First-principles data

r2SCAN+rVV10 on r2SCAN geometries gives cleavage through a sheet of Te on Rh sites in the (111) plane of Rh (space group Fm-3m) (Te coverage 4.0 atoms nm⁻² or 1 per 4 primitive 1×1 cells, no net cell charge, cleavage through a 2.19 Å interlayer gap) (remark: the same calculation in r2SCAN missed its lab check) a change in relaxed ideal work of fracture per Te atom (energy at the new surface minus that in the bulk, negative if embrittling) of -2.02 eV and a relative change in relaxed work of separation with respect to the pure crystal of -24.3 %.